DFT results

Task: estimate the r²SCAN+rVV10//rev-vdW-DF2 result for the reaction Ir(acac)3* → Ir(CH<sub>3</sub>C(O)CC(CH<sub>3</sub>)O)(acac)2* + H* on Ir(111) precovered with 3.1 C<sub>2</sub>H<sub>5</sub> per nm² (1.61 nm² cell, acac: acetylacetonate) (remark: the same calculation in rev-vdW-DF2 missed its lab check on clean surfaces' barriers; the barrier may be too high, as the path starts above the reactants' lowest state).
Answer: E<sub>TS</sub> − E<sub>IS</sub>, with the adsorbed reactant as initial state 0.61 eV and transition-state energy relative to that on the clean surface, both referenced to the gas phase 1.11 eV

Task: estimate the rev-vdW-DF2 result for the reaction N2O* → NO* + N* on Rh(111) precovered with 2.5 Me-amd per nm² (1.57 nm² cell, Me-amd: N,N'-dimethylacetamidinate) (remark: not checked against measurements).
Answer: reaction energy for separately adsorbed reactants and products -1.86 eV

Task: estimate the ωB97M-V//r²SCAN+rVV10 result for the reaction O-H* + TiCl4 → O-TiCl3* + HCl (first ligand exchange) on hydroxylated hexagonal La2O3(0001), with 10.0 OH per nm² (1.20 nm² cell) (remark: not checked against measurements; other bonds change too).
Answer: E<sub>ads</sub> before reaction (negative = bound) -3.82 eV

Q: What does HSE06 on r²SCAN geometries give for AlP (F-43m) with a substitutional oxygen concentration of 1.5×10²¹ cm⁻³ (6.25% of the phosphorus sublattice) (periodic array of neutral dopants, at the undoped r2SCAN lattice, site symmetry 3m, no spin-orbit coupling) (remark: not checked against measurements)?
A: The ΔE<sub>VBM</sub> (doped minus undoped, host cores aligned) is -0.050 eV, the spectral weight retained by the valence band edge is 83 %, the oxygen character of the valence band edge is 0.9 %, the exchange splitting of the valence band maximum (minority minus majority spin) is 0.021 eV, the doping-induced conduction band edge shift (aligned at the host cores) is 0.056 eV and the fraction of spectral weight preserved at the conduction band edge is 84 %.

Task: estimate the DFT-LDA result for layered hexagonal (held flat) GaN with Sr on 25% of the cation sites and Ti on 25% of the cation sites (stress-free, one quasi-random Ga24Sr12Ti12N48 cell) (remark: not checked against measurements).
Answer: ΔE relative to wurtzite 250.4 meV per formula unit

Q: What does HISS give for interstitial H near the interface of Al2O3 on cation-terminated In0.5Ga0.5As(001) (7.3 Å into the In0.5Ga0.5As from interface 1, the upper cation-terminated (001) face of In0.5Ga0.5As against Al2O3, bonded to 1 As at charge +1, bonded to 1 Ga at charge -1) (remark: one site in one model; one charge is only metastable; the same calculation in HSE06 missed its lab check)?
A: The ε(+1/0) − E<sub>VBM</sub>, In<sub>0.5</sub>Ga<sub>0.5</sub>As is 1.25 eV and the ε(+1/-1) − E<sub>VBM</sub>, In<sub>0.5</sub>Ga<sub>0.5</sub>As is 0.96 eV.

Task: estimate the DD-PBE0 on HSE06 geometries result for La on Hf's site in HfO2 (space group Pca21) (charge +1, spin 1, about C1 symmetry) (remark: a lower, rearranged state exists; the defect's images may have set the spin's place; the electron may be partly the host's own).
Answer: sum of Hf atomic spin populations -0.06 electrons, sum of La atomic spin populations 0.04 electrons and sum of O atomic spin populations 2.02 electrons

Q: What does HSE06 hybrid DFT give for the N<sub>P</sub>–Va<sub>P</sub> center in zinc-blende InP (in its lowest form at each charge)?
A: The ΔE<sub>form</sub> at ε<sub>vol</sub> = -1.5% (hydrostatic), q = +1, E<sub>F</sub> at VBM is -220 meV, the ΔE<sub>form</sub> at ε<sub>vol</sub> = +1.5% (hydrostatic), q = +1, E<sub>F</sub> at VBM is 195 meV, the formation energy relative to the unstrained crystal at -2% biaxial strain in the (001) plane, most stable orientation, defect charge +1, Fermi energy at the valence band edge is -329 meV, the formation energy relative to the unstrained crystal at +2% biaxial strain in the (001) plane, most stable orientation, defect charge +1, Fermi energy at the valence band edge is 242 meV, the ΔE<sub>form</sub> (-1% strain, uniaxial stress ∥ [110], q = +1, E<sub>F</sub> at VBM, most stable orientation) is -83 meV and the ΔE<sub>form</sub> (+1% strain, uniaxial stress ∥ [110], q = +1, E<sub>F</sub> at VBM, most stable orientation) is 43 meV.